Calculated properties

CuSnAs2 (I-42d) was studied in HSE06, where its formation enthalpy equals 0.00 eV atom⁻¹.
GaAl2As2Sb (Imm2) (biaxially strained by +1.2% in the (010) plane) was studied in r²SCAN, where its distance from Al to its farthest first-shell neighbor equals 2.670 Å and its strain perpendicular to the (010) plane equals -0.650 %.
Within HSE06, RbNaZnF6 (P312) (remark: doubtful: a missing or small moment may come from starting with too little spin, or none) is found to have a lowest optical phonon frequency at Γ (imaginary shown as negative) of -468.8 cm^-1.
Within PBEsol+DMFT, Al2WMo (Fm-3m) is found to have a maximum dynamically screened moment of a d shell in the paramagnetic state of 0.364 μB, a largest instantaneous d-shell magnetic moment of 1.837 μB and a quasi-particle mass in units of the bare band mass of 1.126.
K2YBiTe4 (P2/m) was studied in r²SCAN (remark: doubtful), where its hole effective mass (harmonic mean over directions) equals 0.624 m0.
Within PBEsol, HfAuGa (F-43m) (remark: doubtful) is found to have an average electronic part of the relative permittivity of 20.49, an orientation-averaged phonon thermal conductivity at room temperature of 16.44 W/mK, an orientation-averaged phonon thermal conductivity at room temperature for isotopically pure material of 16.57 W/mK and a long-wavelength index of refraction (isotropic average) of 4.527.
CdHg4Se2Te3 (R3m) was studied in LAK (remark: doubtful: it includes the strain energy of another functional's geometry), where its formation enthalpy equals -0.13 eV atom⁻¹.
Within HSE06+D3(BJ), SeOF2 (seleninyl difluoride) (Pca21) (pressure: 4 GPa) is found to have a theoretical lowest direct bandgap of 5.100 eV.